When Ca2 Cd1 O6 W1 (#146) is calculated with DFT (LDA) (remark: doubtful: it includes the strain energy of another functional's geometry), the enthalpy of formation is -2.7 eV/atom.
When SrIn<sub>2</sub>O<sub>4</sub> (strontium indate) (Ama2) is calculated with DFT (LDA) (remark: doubtful: it includes the strain energy of another functional's geometry), the enthalpy of formation is -2.0 eV/atom.